DFT results

[r²SCAN] amorphous InGaZnO4, In atom (bonded to 6 O; 2.54 Å from the defect) at interstitial H (charge +1; as a hydroxyl; nearest metals Zn at 2.2 Å, In at 2.5 Å, In at 2.6 Å, Ga at 2.6 Å and In at 2.7 Å) (remark: not checked against measurements; a learned potential made the glass; without the cell's charged background, about 0.2 eV higher per unit of positive charge; with the core hole its sign may differ): In 1s BE shift (initial state only) vs. mean In BE of the defect-free film = 0.07 eV, change in the atom's initial-state In 1s binding energy on introducing the defect = 0.04 eV
[HSE06 on r²SCAN geometries] amorphous GaZnO_x (Ga/Zn = 1/1), O atom (bonded to 3 Ga; to 3 Ga and 1 Zn without the defect; 3.89 Å from the defect) at an O vacancy (charge +2; the missing O was bonded to 1 Ga and 3 Zn; nearest metals Ga at 2.1 Å, Zn at 2.2 Å, Zn at 2.2 Å, Zn at 2.2 Å and Ga at 3.0 Å) (remark: such values missed their lab check; a learned potential made the glass; includes a lasting rearrangement of the glass): ¹⁷O quadrupole coupling constant (C_Q) = 4.42 MHz
[HSE06 ΔSCF on r²SCAN geometries] amorphous Ga-Zn oxide (Ga:Zn = 2:1), O atom (neighbours Ga at 1.89 Å (which has 4 O), Ga at 1.91 Å (4 O), Zn at 2.11 Å (4 O), Zn at 2.20 Å (4 O)), defect-free, quenched sample 2 (remark: not checked against measurements; a learned potential made the glass): O 1s core-level shift (CLS) from the mean O binding energy in the pristine film = 0.58 eV
[r²SCAN ΔSCF on r²SCAN+rVV10 geometries] clean Rh(111), C atom (bonded to 2 H and O, and to Rh of the surface) of intact adsorbed HCHO, adsorbed at an areal density of 1.01/nm² (remark: not checked against measurements): chemical shift of the carbon 1s binding energy relative to carbon bound to 2 H and O in HCHO vapour, after adding the work function that the surface has before adsorption = -5.17 eV, initial-state part of the C 1s shift (relative to C bonded to 2 H and O in gaseous HCHO, after adding the adsorbate-free surface's work function) = -0.53 eV, final-state (screening) part of the C 1s shift (relative to C bonded to 2 H and O in gaseous HCHO, after adding the adsorbate-free surface's work function) = -4.64 eV